Simulation summary

- TaNb2CN2 in P3m1, Cl substituting for C, 1 in 4: PBE lattice parameter a 3.006 Å, unit-cell edge length c 8.784 Å, average distance from the dopant site to its 6 nearest neighbors 2.377 Å, ΔV/V (per-atom volumes) 2.953 %
- defect chalcopyrite HgGa2S4 in I-4, Zn substituting for Hg, 1 in 5: PBE lattice parameter a 5.581 Å, unit-cell edge length c 10.45 Å, average distance from the dopant site to its 4 nearest neighbors 2.384 Å, ΔV/V (per-atom volumes) -1.829 %
- NbTaC<sub>2</sub> in P3m1: PBE lattice parameter a 3.108 Å, unit-cell edge length c 5.353 Å
- Al<sub>2</sub>CoRu in P2<sub>1</sub>: LDA lattice parameter a 4.650 Å, b-axis length 4.623 Å, unit-cell edge length c 4.661 Å, ρ 7.092 g cm⁻³, ⟨d<sub>NN</sub>⟩ 2.387 Å, conventional unit cell angle β 90.45 degrees
- GeSi<sub>4</sub>C<sub>5</sub> in Imm2: r2SCAN lattice parameter a 3.110 Å, b-axis length 15.55 Å, unit-cell edge length c 4.396 Å
- AlGaSb<sub>2</sub> in R3m: PBE lattice parameter a 4.425 Å, unit-cell edge length c 21.39 Å, ρ 4.671 g cm⁻³, ⟨d<sub>NN</sub>⟩ 2.692 Å, mean Sb–neighbor distance (4 nearest neighbors) 2.698 Å
- MoWSe<sub>4</sub> in P-3m1, Br<sub>Se</sub> (site 2 of 4), sublattice concentration 1/24: PBE+D3(BJ) lattice parameter a 3.278 Å, unit-cell edge length c 25.54 Å, average distance from the dopant site to its 3 nearest neighbors 2.616 Å, ΔV/V (per-atom volumes) 0.001 %
- ReTi<sub>2</sub>B<sub>2</sub> in P4/mbm, F<sub>B</sub>, 25% F substitution: r2SCAN lattice parameter a 6.030 Å, unit-cell edge length c 3.196 Å, mean shortest interatomic distance from the doping site 2.009 Å, ΔV/V (per-atom volumes) 3.884 %